hybrid DFT (HSE06) run on Rb3LuBr5Cl (P1) finished: computed electronic band gap = 5.5 eV
hybrid DFT (HSE06) run on ScCoZn (Imma) finished: V/N = 15 A^3/atom
DFT (LDA) run on In2Al3As5 (I-4m2) finished: computed electronic band gap = 0.9 eV
DFT (PBEsol) run on NbSi3C4 (R3m) finished: frequency of the lowest Γ-point optical mode (negative values denote imaginary frequencies) = 40.71 cm^-1
DFT (r2SCAN) run on CaIn2O4 (P2_1/m, #11) finished: formation energy from the elements = -2.2 eV atom⁻¹
DFT (LDA) run on monoclinic AlNbO4 (C2/m, #12) (remark: doubtful: it includes the strain energy of another functional's geometry) finished: formation energy from the elements = -3.3 eV atom⁻¹
MGGAC run on NaLiCuPS4 (I-4, #82), (001) biaxial strain, ε = -0.8% finished: computed electronic band gap = 2.5 eV
DFT (r2SCAN) run on Ta2V2W3 (R-3m, #166) finished: formation energy from the elements = -0.1 eV atom⁻¹
DFT (r2SCAN) run on MgZn4Se3Te2 (Cm, #8), (001) biaxial strain, ε = +1% finished: strain-induced change in total energy = 1.318 meV/atom, mean in-plane stress σ∥ (positive = tensile) = 0.811 GPa
rigid-ion Morse (force field) run on Mg6TiO8 (Fm-3m, #225), [001] axis strained uniaxially by -0.75% finished: V/N = 10 A^3/atom
DFT (r2SCAN) run on In3BP4 (P-4m2, #115) finished: elastic stiffness constant C13 = 61.09 GPa, elastic stiffness constant C33 = 141.2 GPa, elastic stiffness constant C44 = 46.35 GPa, νH = 0.288, estimated Vickers hardness (empirical correlation) = 5.968 GPa, longitudinal sound velocity vl (polycrystalline) = 5.386 km s⁻¹
r²SCAN+D3(BJ) run on Sr2GeSiN4 (I-4, #82) (remark: doubtful) finished: electron effective mass = 1.35 mₑ